| Formula | Space group | Case | Method | Remark | Surface energy σ [J m-2] | experimental value |
|---|---|---|---|---|---|---|
| rhombohedral LiMgTi₂VC₂O₃ | R3m | (0001)-oriented surface | r2SCAN meta-GGA | - | 1.2 | - |
| cubic PaB₁₂ | Fm-3m | (1 1 0)-oriented surface | r2SCAN meta-GGA | - | 3.1 | - |
| trigonal Cu₂AuVSe₄ | P3₁ | (0001)-oriented surface | r2SCAN meta-GGA | may be polar | 0.5 | - |
| triclinic Cd₂ZnAlSi₂As₅S | P1 | (1 -2 0)-oriented surface | r2SCAN meta-GGA | - | 0.6 | - |
| Cs3Au7 | Cmmm | (010) surface | r2SCAN+rVV10 | - | 0.6 | - |
| rhombohedral Sc₂PtB₃C₃Bi | R3 | (01-18)-oriented surface | r2SCAN meta-GGA | - | 1.6 | - |
| orthorhombic TiTaB₂ | Amm2 | (0 1 5)-oriented surface | r2SCAN meta-GGA | - | 3.4 | - |
| monoclinic SOF₂ (thionyl fluoride) | P2₁ | (0 1 1)-oriented surface | r2SCAN+rVV10 | may be polar | 0.2 | - |
| Zn2BeTe3 | Imm2 | (132) surface | r2SCAN meta-GGA | - | 0.3 | - |
| ZnInSbTe | Pca21 | (010) surface | r2SCAN meta-GGA | - | 0.2 | - |
| rhombohedral GeO (germanium monoxide) | R3 | (10-10)-oriented surface | r2SCAN meta-GGA | - | 0.4 | - |
| trigonal TiO₂ (titanium dioxide) | P-31m | (2-1-12)-oriented surface | r2SCAN meta-GGA | - | 0.9 | TiO2 (rutile, P42/mnm): mean surface energy 2.2 J/m² (surface enthalpy) |
| trigonal TbInF₄ | P3m1 | (11-20)-oriented surface | r2SCAN meta-GGA | - | 0.3 | - |
| TlSr6Ag3Te14 | P63/mcm | (0001) surface | r2SCAN+rVV10 | may be polar | 0.6 | - |
| CuPd2Ir3O6 | P-3m1 | (01-12) surface | r2SCAN meta-GGA | - | 1.2 | - |
| rhombohedral YBiO₃ | R3c | (11-20)-oriented surface | r2SCAN meta-GGA | perhaps lowered by a distortion | 0.9 | - |
| hexagonal YScZrB₆ | P6mm | (10-13)-oriented surface | r2SCAN meta-GGA | - | 2.4 | - |
| Li4Ta3NbO12 | R3 | (10-11) surface | r2SCAN meta-GGA | - | 1.3 | - |
| orthorhombic KNa₅(O₂)₃ | Amm2 | (0 3 1)-oriented surface | r2SCAN meta-GGA | - | 0.6 | - |
| orthorhombic V₄NiB₄ | Immm | (1 0 1)-oriented surface, without spin polarization | GGA-PBEsol | - | 3.5 | - |
| ErHg2Cd | Fm-3m | (110) surface | DFT-LDA | - | 1.0 | - |
| tetragonal K₂HgGeTe₄ | I-42m | (2 1 1)-oriented surface | r2SCAN meta-GGA | - | 0.2 | - |
| monoclinic Y₂HfO₅ | C2/c | (1 0 0)-oriented surface | r2SCAN meta-GGA | perhaps lowered by a distortion | 1.4 | - |
| rhombohedral InAl₄Bi₂Sb₃ | R3m | (11-23)-oriented surface | r2SCAN+rVV10 | - | 0.7 | - |
| monoclinic La₂ZnSnO₆ | P2₁/c | (1 1 2)-oriented surface | r2SCAN meta-GGA | - | 1.2 | - |
| orthorhombic MgHg₂Se₃ | Cmc2₁ | (3 1 0)-oriented surface | r2SCAN+rVV10 | - | 0.3 | - |
| chalcopyrite MgSnP₂ | - | (2 1 1)-oriented surface | r2SCAN meta-GGA | - | 0.9 | - |
| monoclinic ordered GeAs₁.₅P₀.₅ | Cm | (1 1 2)-oriented surface | r2SCAN meta-GGA | - | 0.5 | - |
| triclinic K₄ZnSeS₂ | P-1 | (0 0 1)-oriented surface | r2SCAN meta-GGA | - | 0.2 | - |
| triclinic Na₅Mn₂AlF₁₂ | P-1 | (1 0 1)-oriented surface | r2SCAN+U | - | 0.5 | - |
| cubic MgGaF₃ | Pm-3m | (1 1 0)-oriented surface | r2SCAN meta-GGA | - | 0.5 | - |
| cubic Dy₂RhCu | Fm-3m | (1 1 0)-oriented surface | r2SCAN meta-GGA | - | 1.2 | - |